Simulation summary

Formula  Space group  System  Theory  Result
tetragonal HfNbSn(100) surface  I4/mmm  6.0 Å film  r2SCAN  calculated band gap 0.00 eV
tetragonal CaAuAl  P4/nmm  -  LDA  density of states within about 0.4 eV of the Fermi level 0.471 states/eV per atom
trigonal Sr$_2$CdO$_3$(10-10) surface  P-3m1  9.2 Å film  r2SCAN  surface energy 1.37 J/m²
MgGeNb2O8  Cm  -  HSE06  calculated widest gap near the Fermi level 4.818 eV; calculated gap between filled and empty levels 4.818 eV